Calculated properties

We ran HSE06 on GaRuZr [Imma] and found that its calculated bandgap energy is 0.00 eV.